DFT results

## interstitial O near the interface of amorphous HfO2 on amorphous InGa3Zn2O8, 3.1 Å into the amorphous HfO2 from interface 1, bonded to 1 Hf + 2 O at charge +2, bonded to 4 Hf at charge -2
r²SCAN results
remark: one site in one model; the glass itself may hold the carrier; includes a wider rearrangement of the stack; the defect moves or rebonds away from this site; not converged with the cell's size; its depth differs with its charge; the same calculation in HSE06 missed its lab check
(0/-2) charge transition level above the VBM of amorphous InGa3Zn2O8: 1.21 eV

## interstitial nitrogen near the interface between amorphous Al2O3 and the underlying amorphous InGa3Zn2O8, 0.7 Å into the amorphous InGa3Zn2O8 from interface 2, bonded to 1 In + 2 O at charge +3, bonded to 1 Ga + 1 O + 2 Zn at charge -1
HSE results
remark: one site in one model; one charge is only metastable; the glass itself may hold the carrier; this method missed its lab check
(0/-1) charge transition level above the VBM of amorphous InGa3Zn2O8: 3.19 eV
CTL (0/-1) depth below the a-InGa3Zn2O8 CBM: -0.32 eV
(0/-1) charge transition level above the VBM of amorphous Al2O3: 2.81 eV
CTL (0/-1) depth below the a-Al2O3 CBM: 2.63 eV